First-principles data

| Crystal | Space group | System | Functional | Remark | Result |
|---|---|---|---|---|---|
| KCaP₃O₉ | P-6c2, No. 188 | - | r2SCAN | - | modulus of rigidity 22 GPa; Young's modulus of elasticity 58 GPa |
| AgGaTeS | Cc, No. 9 | - | r2SCAN+rVV10 | - | density 5.53 g/cm³; energy relative to competing phases 27 meV per atom; crystal binding energy relative to isolated atoms 3.38 eV atom⁻¹ |
| double perovskite Ba₂ZnMoO₆ | - | - | HSE06 | - | calculated band gap 3.6 eV |
| TeBrCl | P2₁/c, No. 14 | light: 520, lifetime: 1, gap: HSE06, bands: semilocal | a photovoltaic cell's simulation (drift-diffusion, with HSE06's gap and AMSET on r2SCAN's bands) | - | laser power converter efficiency at a wavelength of 520 nm 39.6 %; open-circuit photovoltage under laser excitation at 520 nm 1.16 V; Jsc/Pin (520 nm laser) 411 mA/W; fill factor under 520 nm laser illumination 83 % |
| difluorophosphoric anhydride (P₂O₃F₄) | Cmcm, No. 63 | (311) facet | r2SCAN+rVV10 | perhaps lowered by a distortion | specific surface energy 0.1 J m-2 |
| Mn₂RhC | P6₃/mmc, No. 194 | - | r2SCAN | - | E_form -0.1 eV atom⁻¹ |
| PrCuAl₃ | I4mm, No. 107 | - | r2SCAN | - | compression modulus 89 GPa |
| Ti₂NbZn | F-43m, No. 216 | double counting: fixed, bands: pbesol, kelvin: 600 | PBEsol+DMFT at 600 K with a fixed double counting, paramagnetic | - | Eg (DMFT, paramagnetic) 0.0 eV; effective mass enhancement from dynamical mean-field theory 1.36; γ per formula unit (DMFT) 21.5 mJ/(mol K²); largest dynamically screened local magnetic moment along a single axis in the paramagnetic phase (DMFT) 0.61 μB; largest equal-time local moment ⟨m_z²⟩^(1/2) from dynamical mean-field theory (DMFT) 1.80 μB |
| Bi₃FeO₇ | P2₁, No. 4 | - | r2SCAN+U | - | compression modulus 102 GPa |
| Ti₄Ge₃Si | P2₁/m, No. 11 | - | r2SCAN+DMFT at 600 K with a fixed double counting, paramagnetic | - | Eg (DMFT, paramagnetic) 0.0 eV; effective mass enhancement from dynamical mean-field theory 1.16; γ per formula unit (DMFT) 4.7 mJ/(mol K²); largest equal-time local moment ⟨m_z²⟩^(1/2) from dynamical mean-field theory (DMFT) 1.61 μB; largest dynamically screened local magnetic moment along a single axis in the paramagnetic phase (DMFT) 0.08 μB |
| Sc₂InS | R-3m, No. 166 | - | r2SCAN | - | density 4.70 g/cm³; energy relative to competing phases 22 meV per atom; D(EF) 0.50 per eV per atom |
| Cu₇Ag | Pmmm, No. 47 | - | r2SCAN | - | density 9.39 g/cm³; energy relative to competing phases 50 meV per atom; crystal binding energy relative to isolated atoms 3.72 eV atom⁻¹; D(EF) 0.27 per eV per atom |